- Rb<sub>2</sub>TaBr<sub>5</sub>Cl (I4mm): r2SCAN+rVV10 net magnetic moment 0.00 μB per atom
- VNi<sub>14</sub>Rh (Amm2): r2SCAN meta-GGA net magnetic moment 0.53 μB per atom
- Sc4ZrNi (P4/mmm): r2SCAN meta-GGA net magnetic moment 0.00 μB per atom
- UCe$_{2}$Tl$_{2}$Se$_{6}$ (C2/m): r2SCAN+rVV10 net magnetic moment 0.00 μB per atom
- Ce<sub>2</sub>Fe<sub>17</sub>H<sub>3</sub> (R-3m): r2SCAN meta-GGA net magnetic moment 1.83 μB per atom
- C<sub>8</sub>H<sub>8</sub>Cl<sub>2</sub>CoN<sub>4</sub>S<sub>2</sub> (C2/c): r2SCAN+rVV10 net magnetic moment 0.12 μB per atom
- Y<sub>2</sub>Co<sub>2</sub>GeC (Immm): r2SCAN meta-GGA net magnetic moment 0.00 μB per atom
- Ca4RhGe (C2/c): r2SCAN meta-GGA net magnetic moment 0.07 μB per atom
- CrP<sub>4</sub>O<sub>11</sub> (P2<sub>1</sub>/c): r2SCAN+U net magnetic moment 0.25 μB per atom
- Ni<sub>2</sub>PdPt<sub>9</sub> (P4/mmm): r2SCAN meta-GGA net magnetic moment 0.33 μB per atom
- Ag<sub>3</sub>BiF<sub>8</sub> (P2): r2SCAN meta-GGA net magnetic moment 0.17 μB per atom
- Li2GdIO6 (R-3): r2SCAN meta-GGA net magnetic moment 0.70 μB per atom